crystal; space group; system; theory; remark; result
atomic O adsorbed on Ge(100)-(2×1), with one H on each dimer atom; -; coverage 0.78 per nm²; RPBE-D3//r²SCAN+rVV10; "not checked against measurements; at best metastable, as a reacted form is lower in r2SCAN+rVV10; a bond of the surface opens"; "E_slab+ads − E_slab − E_ads,free -5.10 eV; E(adsorbate/surface) − E(surface) − ½E(O2) -2.21 eV"
clean W(110); -; "reaction Mo(CO)6 → Mo(CO)5* + CO* at a full inhibitor layer of ethanethiol (bound by EtSH → C2H5S* + ½ H2; 6.1 per nm²), less one molecule per cell,, A = 1.48 nm², P = 10 Pa"; transition-state theory on r²SCAN+rVV10; "not checked against measurements; from a constrained structure, not a true saddle; the inhibitors move aside, over an unknown barrier; the top may be a constrained point on the way into the layer; with estimated vibrations"; "Arrhenius Ea of the reaction from the adsorbed state at 250 °C 0.25 eV; log10 of the first-order pre-exponential factor for reaction of the adsorbed species in s⁻¹ at 250 °C 12.1; log10 of the first-order rate constant for reaction of the adsorbed species, in s⁻¹, at 250 °C 9.7; log10 of the reactive sticking probability at 250 °C -3.2"
HF/a-InGaZnO4 (coverage 7.7 nm⁻², clean starting surface); -; removal of one surface atom as GaF3(g), simulation cell with a 1.16 nm² cross-section parallel to the surface; r²SCAN+rVV10; "not checked against measurements; a rebuilt layer, which a real surface needn't reach; an upper bound; one patch of a glass that a learned potential made"; E_rem, lowest value among the sites found, any ligands sourced from the surface 4.16 eV
α-cristobalite SiO2(101) surface with a single-silanol density of 4.9 nm⁻²; -; reaction O-H* + Si(nPr)(OMe)3 → O-Si(nPr)(OMe)2* + MeOH (first ligand exchange), cell cross-section 1.63 nm² parallel to the surface; rev-vdW-DF2//r²SCAN+rVV10; "r2SCAN+rVV10 missed its lab check on barriers; a higher saddle may lie on the way"; "forward reaction barrier from the adsorbed state 0.99 eV; apparent barrier referenced to separated reactants -0.01 eV; reverse activation energy from the adsorbed products 1.08 eV"
zinc-blende ZnTe; -; tin-for-zinc substitution (SnZn); r²SCAN+rVV10 with HSE06 band edges; such peaks were too low in GaN; luminescence band maximum for radiative capture of an electron by the defect with charge +1 0.82 eV
gas-phase reaction ZrCl3(OEt) → ZrCl2(OEt) + Cl; -; -; a collision-limit estimate on ωB97M-V//PBE0-D3(BJ); not checked against measurements; "upper-bound log10 k(p→∞) at 200 °C, with k in s⁻¹ -35.9; upper-bound log10 k(p→∞) at 300 °C, with k in s⁻¹ -26.6; upper-bound log10 k(p→∞) at 400 °C, with k in s⁻¹ -20.0"
gaseous MoO2(N(SiH3)2)Br; -; -; ωB97X-D3(BJ); -; dipole moment 3.27 D
Al3Ti (titanium trialuminide); #139; freestanding 0.61-nm-diameter nanowire oriented along the [110] direction, D022 structure, 10 atoms per repeat, as Al7Ti3, 300 K, current along the wire; DFT (r2SCAN); "not checked against measurements; magnetic here, unlike the bulk, perhaps spuriously; very sensitive to the Fermi level"; "ballistic conductance Gb 1.35 G₀; ballistic conductance normalised to cross-sectional area 0.362 ×10¹⁵ S/m²; per-area ballistic conductance ratio (G/A)/(G/A)_bulk 0.733; fraction of bulk conductivity at the same constant scattering time 0.447; percentage of ballistic conductance carried by majority-spin electrons 59 %"
zinc-blende ZnSe; -; beryllium-for-zinc substitution (BeZn), neutral charge state; DFT (r2SCAN); "a lower structure may have been missed; this charge state may not be the stable one"; off-center displacement of Be 0.00 Å
P63mc ZnO containing 1.2×10²¹ cm⁻³ of Mo_Zn substitutional defects (2.78% of Zn sites); -; neutral dopant in a 3m configuration, repeated periodically, cell clamped at the dopant-free r2SCAN lattice; DFT (r2SCAN); not checked against measurements; "average relative lattice constant change expected on relaxing the supercell 0.426 %; (c − c₀)/c₀ expected on cell optimisation -0.060 %; fractional change in lattice spacing normal to c if the supercell were relaxed 0.670 %; linear lattice dilation per unit dopant density 3.63 Å^3; calculated energy gap change attributable purely to doping-induced lattice strain -0.010 eV"
gaseous Co(NH2)⁻; -; quartet, anion of: amidocobalt; ωB97X-D3(BJ); -; "harm. freq. (mode 1/6, ascending) 361 cm^-1; harm. freq. (mode 2/6, ascending) 516 cm^-1; harm. freq. (mode 3/6, ascending) 553 cm^-1; harm. freq. (mode 4/6, ascending) 1537 cm^-1; harm. freq. (mode 5/6, ascending) 3471 cm^-1; harm. freq. (mode 6/6, ascending) 3559 cm^-1"
Cl_O defect in a-In-Ga-Zn-O with a cation ratio of In:Ga:Zn = 2:3:1; -; site-averaged value; DFT (r2SCAN); "a learned potential made the glass; not checked against measurements; some of its traps are shallow in r2SCAN, and may ionise in a larger cell"; (+/-) charge transition level below the CBM -0.68 eV
the gas-phase dissociative ionization e⁻ + Ge(allyl)Me3 → Ge(allyl)Me2⁺ + CH3 + 2 e⁻; -; -; r²SCAN-D4//ωB97X-D3(BJ); not checked against measurements; minimum energy thermochemically required for the reaction at 0 K 9.23 eV
elementary step SiCl4* + * → SiCl3* + Cl* on NbSi2(10-12) with Si termination; -; -; harmonic transition-state theory on rev-vdW-DF2; this method missed its lab check on barriers; "log10 of the rate constant of the forward reaction in s⁻¹ at 200 °C 7.6; log10 of the rate constant of the forward reaction in s⁻¹ at 300 °C 8.4; log10 of the rate constant of the forward reaction in s⁻¹ at 400 °C 9.0; log10 kb (s⁻¹ per site, unit coverages) at 300 °C -1.8; log10 of the reactive sticking probability at 300 °C -4.1"
F-43m SiGe with [In_Si] = 1.5×10²¹ cm⁻³ (6.25% of Si sites); -; ordered-alloy model without spin-orbit coupling, periodic arrangement of neutral dopant atoms, undoped bulk r2SCAN cell dimensions; DFT (r2SCAN); the same calculation in HSE06 missed its lab check; "optical m* (undoped host, RBA, same hole density p) 0.347 mₑ; bare plasma energy for the same number of holes in the rigid bands of the undoped host 2.41 eV"
gas-phase reaction MnCp(CO)2(thf) → MnCp(CO)2 + THF; -; thf: tetrahydrofuran; a collision-limit estimate on CCSD(T)//PBE0-D3(BJ); "not checked against measurements; a ground state's spin is unsure"; "upper-bound log10 k(p→∞) at 200 °C, with k in s⁻¹ 7.6; upper-bound log10 k(p→∞) at 300 °C, with k in s⁻¹ 9.8; upper-bound log10 k(p→∞) at 400 °C, with k in s⁻¹ 11.4"